Within HSE06-D3(BJ) on r2SCAN+rVV10 geometries, a free-standing h-BN monolayer with one N vacancy and one Se atom on its surface (the relaxed defect's two sides differ, and one is called the upper) (remark: r2SCAN+rVV10 missed the one such barrier measured; partly strain, at r2SCAN+rVV10's lattice constant) is found to have an energy of the penetration transition state with respect to the isolated atom of -1.77 eV and an energy relative to an adatom on the pristine sheet (at the transition state for passing through) of -1.29 eV. Within rev-vdW-DF2 on r2SCAN+rVV10 geometries, a free-standing h-BN monolayer with one N vacancy and one Si atom on its surface (the relaxed defect's two sides differ, and one is called the upper) (remark: r2SCAN+rVV10 missed the one such barrier measured; partly strain, at r2SCAN+rVV10's lattice constant) is found to have an energy of the penetration transition state with respect to the isolated atom of -1.94 eV and an energy relative to an adatom on the pristine sheet (at the transition state for passing through) of -1.17 eV. a free-standing h-BN monolayer with one B vacancy and one C atom on its surface was studied in rev-vdW-DF2 on r2SCAN+rVV10 geometries (remark: r2SCAN+rVV10 missed the one such barrier measured; partly strain, at r2SCAN+rVV10's lattice constant), where its energy of the penetration transition state with respect to the isolated atom equals -13.57 eV. one Au atom on free-standing monolayer 1H-MoS2 with O in place of both S atoms of one column was studied in r2SCAN+rVV10 (remark: this method missed its lab check), where its transition-state energy relative to the isolated atom, for passage through the sheet equals 4.53 eV, its energy relative to bulk Au at the transition state for passing through equals 8.35 eV and its ΔETS for passing through the sheet (ref. adatom on pristine sheet) equals 5.57 eV. Within RPBE on r2SCAN+rVV10 geometries, one Bi atom on free-standing monolayer 1T-PtSe2 with one Pt vacancy (remark: the same calculation in r2SCAN+rVV10 missed its lab check) is found to have a transition-state energy relative to the isolated atom, for passage through the sheet of 0.01 eV and a ΔETS for passing through the sheet (ref. adatom on pristine sheet) of 0.23 eV. Within r2SCAN+rVV10, single Sb adatom on suspended monolayer 1H (trigonal prismatic) MoS2 with one Mo site occupied by Re (remark: this method missed its lab check; may not be converged) is found to have a transition-state energy relative to the isolated atom, for passage through the sheet of 5.03 eV, an energy relative to bulk Sb at the transition state for passing through of 7.82 eV and a ΔETS for passing through the sheet (ref. adatom on pristine sheet) of 5.30 eV. lone V atom on a substrate-free pristine GaSe single layer was studied in RPBE on r2SCAN+rVV10 geometries (remark: the same calculation in r2SCAN+rVV10 missed its lab check; the highest hop lies on one face, not in the crossing), where its transition-state energy relative to the isolated atom, for passage through the sheet equals -0.81 eV. single Pt adatom on suspended monolayer 1H (trigonal prismatic) MoS2 with one Mo site occupied by Re was studied in RPBE on r2SCAN+rVV10 geometries (remark: the same calculation in r2SCAN+rVV10 missed its lab check; the top is a crossing of two electronic states), where its transition-state energy relative to the isolated atom, for passage through the sheet equals 1.97 eV and its ΔETS for passing through the sheet (ref. adatom on pristine sheet) equals 4.11 eV. Within HSE06+rVV10 on r2SCAN+rVV10 geometries, V single atom on pristine 1H-phase WSe2 monolayer, free-standing (remark: the same calculation in r2SCAN+rVV10 missed its lab check; the top is a crossing of two electronic states) is found to have a transition-state energy relative to the isolated atom, for passage through the sheet of 0.31 eV. Within HSE06+rVV10 on r2SCAN+rVV10 geometries, single Cs adatom on a free-standing pristine 1T-HfSe2 monolayer (remark: the same calculation in r2SCAN+rVV10 missed its lab check; may not be converged) is found to have a transition-state energy relative to the isolated atom, for passage through the sheet of 4.90 eV. one Mg atom on free-standing monolayer 1T-TiS2 with one S vacancy in the upper face was studied in r2SCAN+rVV10 (remark: this method missed its lab check), where its transition-state energy relative to the isolated atom, for passage through the sheet equals -0.38 eV, its energy relative to bulk Mg at the transition state for passing through equals 1.44 eV and its ΔETS for passing through the sheet (ref. adatom on pristine sheet) equals 2.47 eV. Within r2SCAN+rVV10, single Ir adatom on a free-standing pristine 1T-ZrS2 monolayer (remark: this method missed its lab check; may not be converged) is found to have a transition-state energy relative to the isolated atom, for passage through the sheet of -3.23 eV and an energy relative to bulk Ir at the transition state for passing through of 4.36 eV. Within HSE06+rVV10 on r2SCAN+rVV10 geometries, Nb single atom on pristine 1H-phase MoTe2 monolayer, free-standing (remark: the same calculation in r2SCAN+rVV10 missed its lab check; the top is a crossing of two electronic states) is found to have a transition-state energy relative to the isolated atom, for passage through the sheet of -1.59 eV. one Cr atom on free-standing monolayer 1H-MoS2 with two S vacancies, one in each face and as close as they can be was studied in RPBE on r2SCAN+rVV10 geometries (remark: the same calculation in r2SCAN+rVV10 missed its lab check; the top is a crossing of two electronic states), where its transition-state energy relative to the isolated atom, for passage through the sheet equals 0.72 eV and its ΔETS for passing through the sheet (ref. adatom on pristine sheet) equals 1.56 eV. Within HSE06+rVV10 on r2SCAN+rVV10 geometries, single Li adatom on a free-standing pristine 1T-HfS2 monolayer (remark: the same calculation in r2SCAN+rVV10 missed its lab check; may not be converged) is found to have a transition-state energy relative to the isolated atom, for passage through the sheet of 1.22 eV. one Cu atom on free-standing monolayer 1T-PtSe2 with one Se vacancy in the upper face was studied in RPBE on r2SCAN+rVV10 geometries (remark: the same calculation in r2SCAN+rVV10 missed its lab check; the highest hop lies on one face, not in the crossing), where its transition-state energy relative to the isolated atom, for passage through the sheet equals -1.21 eV and its ΔETS for passing through the sheet (ref. adatom on pristine sheet) equals -0.01 eV. lone Mg atom on a substrate-free pristine InSe single layer was studied in r2SCAN+rVV10 (remark: this method missed its lab check; may not be converged), where its transition-state energy relative to the isolated atom, for passage through the sheet equals 0.68 eV and its energy relative to bulk Mg at the transition state for passing through equals 2.49 eV. Within rev-vdW-DF2 on r2SCAN+rVV10 geometries, a lone Cr atom on free-standing graphene with a divacancy edge-decorated by one H per rim atom (4 rim atoms) (remark: the same calculation in r2SCAN+rVV10 missed its lab check) is found to have a transition-state energy relative to the isolated atom, for passage through the sheet of -0.43 eV and a ΔETS for passing through the sheet (ref. adatom on pristine sheet) of -0.02 eV. one Sr atom on free-standing pristine monolayer 1T-PtSe2 was studied in rev-vdW-DF2 on r2SCAN+rVV10 geometries (remark: the same calculation in r2SCAN+rVV10 missed its lab check; may not be converged), where its transition-state energy relative to the isolated atom, for passage through the sheet equals 0.23 eV. one Cu atom on free-standing monolayer 1H-MoSe2 with O in place of one Se of the upper face was studied in r2SCAN+rVV10 (remark: this method missed its lab check; the path crosses beside the opening), where its transition-state energy relative to the isolated atom, for passage through the sheet equals 0.17 eV, its energy relative to bulk Cu at the transition state for passing through equals 4.31 eV and its ΔETS for passing through the sheet (ref. adatom on pristine sheet) equals 1.79 eV. Within HSE06+rVV10 on r2SCAN+rVV10 geometries, an isolated Ti atom on suspended defect-free single-layer 2H-WSe2, strained 6% biaxially in tension (remark: the same calculation in r2SCAN+rVV10 missed its lab check; may not be converged; the highest hop lies on one face, not in the crossing) is found to have a transition-state energy relative to the isolated atom, for passage through the sheet of -1.75 eV. Within rev-vdW-DF2 on r2SCAN+rVV10 geometries, single Fe adatom on a free-standing pristine 1T-HfS2 monolayer (remark: the same calculation in r2SCAN+rVV10 missed its lab check; may not be converged) is found to have a transition-state energy relative to the isolated atom, for passage through the sheet of -0.99 eV. Within HSE06+rVV10 on r2SCAN+rVV10 geometries, a single Na adatom on suspended graphene with one C vacancy, biaxially stretched by 2% (remark: the same calculation in r2SCAN+rVV10 missed its lab check; the saddle is unconfirmed) is found to have a transition-state energy relative to the isolated atom, for passage through the sheet of 2.73 eV. Within RPBE on r2SCAN+rVV10 geometries, GaSe monolayer, free-standing, with one top-side Se point vacancy and one Ru atom (remark: the same calculation in r2SCAN+rVV10 missed its lab check; the highest hop lies on one face, not in the crossing) is found to have a transition-state energy relative to the isolated atom, for passage through the sheet of -1.11 eV and a ΔETS for passing through the sheet (ref. adatom on pristine sheet) of 0.01 eV.